Calculated properties

[PBEsol] A15 Mo3Pt: N(EF) = 0.869 states/eV per atom
[MACE-MPA-0 (machine-learned potential)] MgMnOSe in Pm: volume = 16 Å³ per atom